Q: What does r²SCAN+rVV10 give for a gain peak (mostly the umbrella of CH3 bonded to C) in the infrared difference spectrum (after less before, reacting groups only, field normal to the surface, 20 cm-1 line width) of the step O-H* + Hf(NEtMe)4 → O-Hf(NEtMe)3* + HNEtMe on Ge(100)-(2×1), with one OH and one H on each dimer, and every OH on the same side of the row (1.3 nm² cell) (remark: not checked against measurements; this method's intensities are noisy on Si and Ge, and weak ones by twofold or more; the product may have lower forms)?
A: The infrared intensity gained (per cell, as that of one line of the same height) is 5.9 km/mol.